{"formula": "low-density a-InGaZnO₄ model with ρ = 5.24 g·cm⁻³", "case": "O atom (bonded to 2 Ga and 1 Zn at 1.81 to 2.09 Å), quenched structure 1, no defects", "xc": "LAK on r2SCAN geometries", "remark": "such values missed their lab check; a learned potential made the glass", "quadrupole coupling C_Q of ¹⁷O [MHz]": 4.92}